Relaxed structures from a DFT study of interstitial Co at the perfect screw dislocation in Si (Fd-3m)

They can include metastable forms and reference structures, such as a clean host or a free molecule. Learned potentials proposed many of the starting structures, and made any amorphous part.

The defect in the dipole's cell (CoSi576, charge -3, net moment 1.2 μB), relaxed in r2SCAN:
577
Lattice="20.3435 -18.8596 1.9249 19.8426 18.8596 -1.9245 0 0 15.3992" pbc="T T T"
Si 28.891 9.81 -0.964
Si 13.286 8.966 -0.689
Si 26.658 9.062 -0.747
Si 13.279 6.611 -0.625
Si 15.507 9.773 -0.553
Si 24.415 13.011 -0.583
Si 17.76 5.878 -0.467
Si 24.437 5.921 -0.545
Si 19.979 6.686 -0.459
Si 19.974 9.042 -0.499
Si 22.196 9.847 -0.544
Si 15.511 12.13 -0.517
Si 22.192 12.206 -0.49
Si 17.728 12.936 -0.445
Si 17.786 3.523 -0.328
Si 17.713 15.291 -0.306
Si 19.921 16.109 -0.29
Si 13.567 -0.454 0.047
Si 15.731 0.364 -0.032
Si 39.064 0.389 0.009
Si 19.852 18.46 -0.042
Si 5.593 0.445 0.081
Si 28.776 0.537 0.333
Si 24.649 -3.506 0.388
Si 13.504 -2.813 0.358
Si 5.481 2.788 0.363
Si 34.522 3.476 0.392
Si 26.875 -2.716 0.547
Si 32.306 2.652 0.518
Si 11.318 -3.7 0.643
Si 7.713 3.508 0.613
Si 11.306 -6.021 0.716
Si 7.709 5.883 0.707
Si 30.013 6.667 0.84
Si 29.154 -9.055 0.935
Si 29.165 -6.7 0.866
Si 30.021 9.026 0.916
Si 9.055 -6.69 1.038
Si 9.931 9.003 0.982
Si 9.927 6.643 1.057
Si 31.375 -5.911 1.19
Si 27.747 3.68 1.224
Si 27.76 6 1.158
Si 12.164 9.758 1.196
Si 25.546 9.85 1.224
Si 31.37 -3.538 1.276
Si 12.2 2.68 1.347
Si 14.408 5.844 1.344
Si 25.547 12.214 1.292
Si 6.766 -2.663 1.374
Si 16.63 6.646 1.435
Si 23.321 6.708 1.389
Si 16.628 9.003 1.388
Si 23.319 9.066 1.362
Si 18.848 9.809 1.427
Si 14.388 12.91 1.398
Si 4.548 -3.486 1.497
Si 33.598 -2.805 1.54
Si 25.561 2.788 1.509
Si 14.421 3.486 1.49
Si 21.1 5.907 1.472
Si 18.844 12.164 1.473
Si 21.061 12.973 1.459
Si 10.282 -0.55 1.603
Si 18.908 2.738 1.629
Si 21.119 3.552 1.602
Si 21.034 15.326 1.605
Si 33.515 -0.459 1.838
Si 25.503 0.426 1.822
Si 23.333 -0.381 1.908
Si 2.199 0.42 1.908
Si 12.402 0.355 1.881
Si 18.979 0.387 1.9
Si 35.726 0.361 1.922
Si 16.774 -0.431 1.952
Si 6.671 -0.338 2.03
Si 19.154 -16.119 2.182
Si 21.364 -15.303 2.204
Si 21.279 -3.538 2.204
Si 16.827 -2.784 2.182
Si 23.49 -2.724 2.247
Si 21.345 -12.948 2.335
Si 19.09 -6.699 2.339
Si 21.309 -5.892 2.348
Si 14.617 -3.59 2.288
Si 35.657 2.706 2.266
Si 4.356 3.579 2.288
Si 16.88 -12.217 2.375
Si 23.564 -12.145 2.411
Si 16.875 -9.86 2.424
Si 23.566 -9.787 2.442
Si 19.097 -9.055 2.382
Si 14.633 -5.945 2.419
Si 14.657 -13.022 2.465
Si 25.794 -6.627 2.515
Si 10.156 -2.773 2.512
Si 12.412 -9.09 2.62
Si 25.787 -8.983 2.581
Si 12.417 -6.741 2.628
Si 28.043 -3.497 2.586
Si 31.154 3.486 2.553
Si 28.033 -5.866 2.71
Si 8.811 2.866 2.659
Si 31.15 5.85 2.694
Si 28.787 0.566 2.828
Si 8.706 0.559 2.933
Si 28.894 9.829 2.893
Si 7.936 -5.867 3.028
Si 11.06 5.844 3.048
Si 32.517 -6.75 3.115
Si 28.901 2.876 3.071
Si 26.655 6.728 3.135
Si 26.66 9.081 3.13
Si 7.947 -3.498 3.152
Si 30.258 -2.781 3.214
Si 11.061 3.479 3.187
Si 13.284 6.631 3.229
Si 13.282 8.991 3.166
Si 24.435 5.934 3.311
Si 19.972 9.036 3.348
Si 15.507 9.779 3.298
Si 22.193 9.843 3.301
Si 15.505 12.135 3.333
Si 24.413 12.999 3.257
Si 24.447 3.578 3.431
Si 17.754 5.87 3.381
Si 19.974 6.68 3.387
Si 22.191 12.199 3.356
Si 17.722 12.942 3.407
Si 34.717 -3.595 3.458
Si 3.4 -2.715 3.48
Si 15.559 2.699 3.471
Si 22.236 2.773 3.546
Si 17.775 3.514 3.518
Si 17.696 15.298 3.545
Si 36.93 -2.785 3.556
Si 19.908 16.11 3.564
Si 26.753 -0.336 3.715
Si 3.24 -0.375 3.825
Si 20.095 -0.4 3.85
Si 36.889 -0.431 3.796
Si 15.602 0.357 3.828
Si 22.284 0.423 3.818
Si 39.09 0.388 3.842
Si 19.831 18.46 3.839
Si 13.378 -0.46 3.929
Si 5.405 0.441 3.902
Si 32.509 0.357 3.859
Si 22.49 -16.09 4.104
Si 18.03 -15.342 4.141
Si 17.944 -3.568 4.12
Si 20.151 -2.752 4.094
Si 30.39 -0.559 4.107
Si 24.635 -3.484 4.235
Si 13.492 -2.804 4.209
Si 5.466 2.799 4.215
Si 34.52 3.489 4.25
Si 18.006 -12.985 4.279
Si 24.685 -12.928 4.339
Si 20.226 -12.177 4.27
Si 20.222 -9.82 4.31
Si 15.757 -6.726 4.333
Si 22.44 -6.655 4.299
Si 17.974 -5.923 4.257
Si 13.537 -12.239 4.434
Si 15.757 -9.082 4.365
Si 22.444 -9.014 4.352
Si 24.663 -5.847 4.395
Si 26.856 -2.663 4.358
Si 32.299 2.683 4.388
Si 26.909 -12.149 4.511
Si 13.538 -9.886 4.5
Si 26.911 -9.794 4.523
Si 11.26 -3.525 4.46
Si 7.653 3.684 4.499
Si 11.268 -5.9 4.553
Si 7.668 6.004 4.572
Si 29.148 -6.686 4.701
Si 30.018 6.657 4.683
Si 29.142 -9.045 4.771
Si 9.93 9.026 4.826
Si 30.02 9.019 4.76
Si 9.052 -6.668 4.896
Si 9.921 6.667 4.898
Si 31.401 -6.021 5.022
Si 27.793 5.911 5.013
Si 31.404 -3.701 5.1
Si 27.794 3.548 5.091
Si 12.162 9.77 5.066
Si 25.533 9.874 5.079
Si 25.534 12.226 5.148
Si 6.776 -2.695 5.194
Si 12.211 2.648 5.227
Si 14.408 5.834 5.193
Si 23.31 6.719 5.237
Si 16.629 9.001 5.236
Si 23.312 9.073 5.212
Si 4.556 -3.503 5.335
Si 14.43 3.471 5.345
Si 21.093 5.912 5.32
Si 16.63 6.642 5.285
Si 18.851 9.808 5.275
Si 18.848 12.165 5.319
Si 14.385 12.912 5.253
Si 21.068 12.975 5.307
Si 33.595 -2.816 5.385
Si 25.57 2.798 5.357
Si 21.111 3.557 5.449
Si 21.044 15.331 5.449
Si 8.69 0.534 5.455
Si 18.901 2.739 5.475
Si 33.661 -0.457 5.701
Si 6.571 -0.371 5.734
Si 23.448 -0.362 5.748
Si 18.965 0.388 5.725
Si 25.671 0.454 5.654
Si 16.776 -0.433 5.755
Si 2.195 0.418 5.811
Si 35.826 0.36 5.772
Si 12.301 0.323 5.877
Si 19.162 -16.122 6.03
Si 21.271 -3.526 6.048
Si 16.828 -2.783 6.027
Si 21.373 -15.31 6.052
Si 14.618 -3.593 6.135
Si 23.476 -2.706 6.088
Si 35.67 2.701 6.109
Si 4.353 3.579 6.146
Si 21.351 -12.954 6.185
Si 16.882 -12.21 6.227
Si 19.099 -9.048 6.235
Si 19.094 -6.692 6.192
Si 21.313 -5.882 6.2
Si 14.66 -13.013 6.324
Si 23.57 -12.15 6.262
Si 16.878 -9.853 6.277
Si 23.565 -9.794 6.292
Si 14.634 -5.947 6.261
Si 12.408 -9.085 6.443
Si 25.793 -9.012 6.425
Si 12.41 -6.729 6.432
Si 25.786 -6.649 6.36
Si 27.989 -3.499 6.397
Si 8.818 2.756 6.365
Si 31.126 3.486 6.421
Si 10.164 -2.88 6.505
Si 31.138 5.853 6.548
Si 28.01 -5.865 6.554
Si 30.368 -0.581 6.601
Si 28.892 9.815 6.739
Si 10.267 -0.574 6.782
Si 7.92 -5.862 6.888
Si 30.233 -2.881 6.935
Si 11.042 5.846 6.887
Si 26.651 6.73 6.949
Si 32.51 -6.738 7.001
Si 7.916 -3.498 7.032
Si 28.903 2.787 7.011
Si 11.028 3.478 7.006
Si 13.285 8.969 7.012
Si 26.657 9.077 6.96
Si 24.43 5.944 7.149
Si 13.279 6.613 7.075
Si 15.506 9.774 7.146
Si 24.416 13.009 7.12
Si 17.762 5.878 7.234
Si 19.98 6.687 7.241
Si 19.974 9.042 7.201
Si 22.196 9.847 7.156
Si 15.507 12.131 7.18
Si 22.193 12.205 7.21
Si 34.705 -3.594 7.312
Si 3.419 -2.718 7.321
Si 15.578 2.707 7.33
Si 24.438 3.597 7.268
Si 17.726 12.936 7.253
Si 36.915 -2.783 7.415
Si 22.231 2.775 7.387
Si 17.788 3.524 7.373
Si 17.704 15.291 7.387
Si 19.915 16.108 7.406
Si 32.381 0.313 7.564
Si 22.281 0.423 7.626
Si 13.569 -0.454 7.748
Si 3.371 -0.374 7.683
Si 20.078 -0.398 7.679
Si 26.664 -0.36 7.682
Si 36.856 -0.433 7.695
Si 15.733 0.365 7.67
Si 39.05 0.387 7.716
Si 19.848 18.459 7.659
Si 5.595 0.446 7.782
Si 28.797 0.573 7.859
Si 22.484 -16.088 7.967
Si 18.036 -15.338 7.987
Si 17.949 -3.561 7.974
Si 20.161 -2.749 7.951
Si 18.011 -12.984 8.127
Si 20.228 -12.176 8.116
Si 22.44 -6.658 8.149
Si 17.971 -5.917 8.108
Si 24.599 -3.499 8.059
Si 13.507 -2.812 8.061
Si 5.482 2.79 8.063
Si 34.511 3.467 8.087
Si 24.687 -12.925 8.199
Si 20.223 -9.821 8.158
Si 15.754 -9.079 8.217
Si 22.443 -9.014 8.201
Si 15.751 -6.722 8.184
Si 24.66 -5.855 8.243
Si 26.796 -2.697 8.194
Si 32.291 2.64 8.208
Si 13.525 -12.226 8.285
Si 13.526 -9.863 8.348
Si 11.321 -3.698 8.345
Si 7.714 3.512 8.312
Si 26.903 -12.127 8.408
Si 26.91 -9.775 8.4
Si 11.308 -6.018 8.417
Si 7.709 5.887 8.406
Si 29.146 -6.668 8.547
Si 30.016 6.666 8.541
Si 29.146 -9.032 8.623
Si 30.022 9.025 8.616
Si 9.057 -6.686 8.74
Si 9.928 9.019 8.672
Si 9.926 6.654 8.752
Si 31.369 -5.921 8.877
Si 27.754 3.675 8.917
Si 27.765 5.996 8.856
Si 12.162 9.767 8.894
Si 25.547 9.849 8.933
Si 31.336 -3.556 8.969
Si 12.201 2.681 9.047
Si 14.409 5.847 9.044
Si 25.547 12.214 8.997
Si 6.767 -2.663 9.074
Si 16.631 6.648 9.134
Si 23.32 6.713 9.093
Si 16.627 9.004 9.087
Si 23.318 9.068 9.065
Si 18.848 9.809 9.127
Si 14.386 12.913 9.095
Si 4.549 -3.487 9.197
Si 33.571 -2.818 9.24
Si 25.551 2.831 9.191
Si 14.422 3.489 9.19
Si 21.101 5.908 9.173
Si 18.842 12.164 9.172
Si 21.06 12.97 9.159
Si 10.283 -0.549 9.304
Si 18.912 2.739 9.33
Si 21.123 3.552 9.303
Si 21.032 15.324 9.302
Si 33.432 -0.477 9.528
Si 25.506 0.493 9.504
Si 23.347 -0.361 9.599
Si 2.196 0.42 9.608
Si 12.402 0.356 9.582
Si 18.986 0.388 9.6
Si 35.666 0.351 9.621
Si 16.78 -0.43 9.652
Si 6.673 -0.338 9.729
Si 19.15 -16.12 9.885
Si 21.363 -15.302 9.906
Si 21.294 -3.527 9.91
Si 16.834 -2.782 9.886
Si 23.507 -2.701 9.949
Si 21.346 -12.946 10.036
Si 19.096 -6.694 10.04
Si 14.623 -3.589 9.991
Si 35.64 2.697 9.966
Si 4.356 3.581 9.988
Si 16.876 -12.22 10.074
Si 23.565 -12.139 10.112
Si 16.876 -9.86 10.125
Si 23.57 -9.78 10.142
Si 19.098 -9.052 10.083
Si 14.635 -5.944 10.12
Si 21.316 -5.883 10.051
Si 14.652 -13.028 10.163
Si 25.805 -6.607 10.214
Si 27.942 -3.48 10.184
Si 10.156 -2.772 10.213
Si 31.143 3.463 10.249
Si 12.413 -9.089 10.321
Si 25.791 -8.968 10.28
Si 12.419 -6.74 10.329
Si 28.871 0.52 10.311
Si 28.044 -5.826 10.408
Si 8.812 2.868 10.357
Si 31.147 5.83 10.392
Si 8.707 0.56 10.632
Si 28.895 9.824 10.594
Si 7.936 -5.867 10.73
Si 28.893 2.8 10.748
Si 11.059 5.851 10.743
Si 32.512 -6.74 10.813
Si 26.664 6.706 10.842
Si 26.665 9.065 10.835
Si 7.947 -3.498 10.853
Si 30.311 -2.803 10.934
Si 11.061 3.485 10.884
Si 13.283 6.637 10.929
Si 13.28 8.998 10.866
Si 24.436 5.934 11.015
Si 19.971 9.036 11.049
Si 15.507 9.783 10.997
Si 22.193 9.84 11.005
Si 15.504 12.139 11.031
Si 24.412 12.999 10.959
Si 24.45 3.581 11.134
Si 17.755 5.871 11.081
Si 19.974 6.679 11.089
Si 22.19 12.197 11.057
Si 17.722 12.943 11.105
Si 34.717 -3.592 11.154
Si 3.399 -2.716 11.178
Co 28.537 -1.503 11.153
Si 15.56 2.7 11.17
Si 22.24 2.772 11.248
Si 17.777 3.515 11.218
Si 17.7 15.299 11.24
Si 36.928 -2.784 11.252
Si 19.91 16.11 11.26
Si 26.715 -0.281 11.383
Si 3.241 -0.375 11.522
Si 36.864 -0.431 11.488
Si 15.604 0.357 11.527
Si 22.295 0.422 11.518
Si 39.073 0.386 11.536
Si 19.83 18.46 11.529
Si 13.38 -0.46 11.628
Si 20.105 -0.399 11.55
Si 32.434 0.32 11.581
Si 5.406 0.442 11.599
Si 22.49 -16.09 11.804
Si 18.018 -15.348 11.841
Si 17.956 -3.568 11.825
Si 20.166 -2.751 11.803
Si 24.677 -3.458 11.937
Si 13.492 -2.804 11.909
Si 5.468 2.8 11.913
Si 18.002 -12.99 11.978
Si 24.687 -12.924 12.038
Si 20.223 -12.177 11.969
Si 20.224 -9.818 12.009
Si 15.758 -6.728 12.033
Si 22.455 -6.646 11.999
Si 17.976 -5.923 11.957
Si 30.309 -0.501 12.022
Si 34.501 3.479 11.95
Si 13.532 -12.248 12.133
Si 15.755 -9.085 12.065
Si 22.448 -9.008 12.052
Si 24.681 -5.829 12.096
Si 32.279 2.662 12.092
Si 26.911 -12.142 12.209
Si 13.536 -9.893 12.2
Si 26.918 -9.785 12.22
Si 11.26 -3.527 12.16
Si 26.918 -2.749 12.163
Si 7.654 3.686 12.197
Si 11.267 -5.902 12.253
Si 7.67 6.006 12.27
Si 29.164 -6.668 12.4
Si 30.016 6.637 12.381
Si 29.148 -9.03 12.465
Si 9.932 9.03 12.522
Si 30.017 9.004 12.459
Si 9.052 -6.671 12.597
Si 9.923 6.671 12.595
Si 31.415 -6.002 12.729
Si 27.803 5.852 12.713
Si 31.455 -3.675 12.814
Si 27.806 3.465 12.801
Si 12.163 9.777 12.769
Si 25.534 9.868 12.777
Si 25.533 12.223 12.847
Si 6.774 -2.695 12.893
Si 12.21 2.649 12.925
Si 14.406 5.835 12.891
Si 23.313 6.71 12.944
Si 16.627 9.002 12.935
Si 23.313 9.067 12.915
Si 4.553 -3.503 13.034
Si 14.429 3.472 13.043
Si 21.094 5.909 13.022
Si 16.629 6.643 12.984
Si 18.85 9.809 12.975
Si 18.847 12.166 13.018
Si 14.392 12.914 12.957
Si 21.067 12.975 13.007
Si 33.632 -2.81 13.101
Si 25.567 2.767 13.056
Si 21.043 15.332 13.148
Si 8.69 0.535 13.154
Si 18.902 2.738 13.176
Si 21.113 3.554 13.151
Si 33.651 -0.452 13.405
Si 6.571 -0.371 13.433
Si 18.967 0.386 13.423
Si 25.667 0.414 13.356
Si 16.777 -0.434 13.453
Si 23.441 -0.374 13.46
Si 2.194 0.418 13.505
Si 35.818 0.362 13.472
Si 12.3 0.324 13.575
Si 19.157 -16.123 13.727
Si 21.369 -15.312 13.75
Si 16.827 -2.785 13.725
Si 14.617 -3.596 13.834
Si 21.294 -3.529 13.759
Si 23.511 -2.715 13.804
Si 35.666 2.703 13.807
Si 4.353 3.577 13.844
Si 21.35 -12.956 13.883
Si 16.876 -12.215 13.927
Si 19.098 -9.05 13.934
Si 19.097 -6.693 13.891
Si 21.318 -5.884 13.899
Si 14.653 -13.022 14.023
Si 23.569 -12.152 13.96
Si 16.877 -9.857 13.976
Si 23.568 -9.796 13.991
Si 14.632 -5.951 13.96
Si 12.404 -9.094 14.143
Si 25.795 -9.015 14.124
Si 12.408 -6.735 14.131
Si 25.795 -6.654 14.059
Si 8.818 2.756 14.064
Si 31.119 3.467 14.131
Si 28.033 -3.575 14.153
Si 10.162 -2.881 14.204
Si 28.035 -5.916 14.285
Si 31.132 5.838 14.252
Si 10.266 -0.574 14.48
Si 30.391 -0.551 14.474
Si 7.919 -5.863 14.587
Si 30.267 -2.881 14.647
Si 11.042 5.846 14.585
Si 26.656 6.709 14.638
Si 32.513 -6.728 14.707
Si 7.914 -3.498 14.73
Si 11.028 3.479 14.705
Si 28.908 2.739 14.763
Si 34.734 -3.592 15.019
Si 3.418 -2.717 15.02
Si 15.575 2.706 15.027
Si 24.447 3.565 14.977
Si 36.937 -2.782 15.118
Si 22.232 2.767 15.09
Si 32.428 0.323 15.315
Si 22.274 0.415 15.331
Si 3.369 -0.374 15.379
Si 20.071 -0.403 15.382
Si 26.676 -0.396 15.393
Si 36.876 -0.432 15.382
Si 20.156 -2.753 15.646
Si 22.484 -16.089 15.664
Si 18.034 -15.337 15.685
Si 17.944 -3.565 15.671
Si 18.01 -12.984 15.825
Si 20.228 -12.177 15.815
Si 22.442 -6.661 15.848
Si 17.968 -5.921 15.805
Si 24.687 -12.928 15.897
Si 20.223 -9.822 15.857
Si 15.75 -9.083 15.915
Si 22.445 -9.017 15.899
Si 15.748 -6.726 15.883
Si 24.665 -5.864 15.942
Si 13.52 -12.235 15.986
Si 13.522 -9.87 16.047
Si 26.904 -12.131 16.108
Si 26.913 -9.781 16.1
